DFT results

CoSi2 (space group Fm-3m), Hf on Si's site near Si on Co's site
functional: DFT-r2SCAN
Δr(Hf, nearest ideal Si site): 0.08 angstrom